Formula	Functional	Remark	Result
gas-phase reaction BiEt3 + NH3 → BiEt2(NH2) + C2H6	r2SCAN-D4//PBE0-D3(BJ)	not checked against measurements	heat of reaction at 298 K (ΔH, negative if exothermic) -12.8 kJ/mol
gas-phase reaction MoF4 → MoF3 + F	ωB97M(2)//PBE0-D3(BJ)	-	ΔH_rxn at 298 K 437.8 kJ/mol
the gas-phase ligand exchange Si(CH3)4 + AlCl3 → SiCl(CH3)3 + Al(CH3)Cl2	ωB97M-V//ωB97X-D3(BJ)	not checked against measurements	heat of reaction ΔH at 298 K 23.2 kJ/mol; free enthalpy of reaction Δ_rG at 100 °C and 1 bar 11.9 kJ/mol; free enthalpy of reaction Δ_rG at 200 °C and 1 bar 9.2 kJ/mol; free enthalpy of reaction Δ_rG at 300 °C and 1 bar 6.6 kJ/mol; free enthalpy of reaction Δ_rG at 400 °C and 1 bar 4.0 kJ/mol
the gas-phase silylation SiH(CH3)3 + SiH4 → CH3Si(CH3)2SiH3 + H2	PBE0-D3(BJ)//ωB97X-D3(BJ)	not checked against measurements	heat of reaction ΔH at 298 K 7.2 kJ/mol